Simulation summary

ZrAu3S4 [P-43m] by DFT (r2SCAN) → compression modulus 28 GPa
monoclinic C8H8Br4 [P21/c] by MS1 → hole conductivity effective mass (directional harmonic mean) 1.628 m_e
tetragonal Co4Fe3Si [I4/mmm] by DFT (LDA) → total magnetic moment per atom 1.66 Bohr magnetons per atom
Pd3TeSSe4 [P3m1] by r²SCAN+D3(BJ) → cell volume per atom 20.0 A^3/atom
rhombohedral CuInO6Si2 [R3] by DFT (r2SCAN) (remark: doubtful) → hole conductivity effective mass (directional harmonic mean) 4.494 m_e
ScGa2AlN4 [Pm], at 2 GPa by DFT (PBEsol) (remark: doubtful) → hole conductivity effective mass (directional harmonic mean) 0.641 m_e
trigonal AlIn2N2P [P3m1] by TM → N(E) within ~0.2 eV of E_F 0.106 states/eV per atom
trigonal S2Se2SnV [P-3m1] by rVV10 → N(E) within ~0.2 eV of E_F 0.323 states/eV per atom, spin polarization near E_F 80.51 %, maximum spin magnetic moment on a single atom 1.213 Bohr magnetons, magnetocrystalline anisotropy constant K (K > 0 for an easy axis) -0.449 MJ/m³, element-resolved orbital moment for the most magnetic element -0.017 Bohr magnetons, G_VRH 20.22 GPa
trigonal AlIn5P3Sb3 [P3m1] by DFT (PBEsol) → calculated band gap 0.00 eV
tetragonal Ag8La10LiZn [I4/mmm] by SevenNet-0 (machine-learned potential) → lowest zone-center optical phonon frequency (negative if imaginary) 20.17 cm^-1
InAl5P3Sb3 [P3m1], +0.8% biaxial strain in the (0001) plane by DFT (PBEsol) → N(E) within ~0.4 eV of E_F 0.082 states/eV per atom, E(ε) − E(0) 1.207 meV/atom, direction-averaged in-plane stress σ_ip (positive for tension) 0.957 GPa
cubic NiZn7 [Fm-3m], biaxial ε_∥ = -2.4%, (111) plane by r²SCAN-L → N(E) within ~0.2 eV of E_F 0.273 states/eV per atom